{"formula": "clean m-HfO2(-111)", "case": "F atom (bonded to C, and to Hf of the surface) of intact adsorbed hexafluorobutadiene, adsorbate coverage of 0.76 per nm²", "xc": "HSE06 ΔSCF on r2SCAN+rVV10 geometries", "remark": "not checked against measurements; at best metastable, as a reacted form is lower", "E_B(F 1s) − E_B(F 1s of gaseous C4F6, site bonded to C at 1.31 Å) [eV]": -3.19}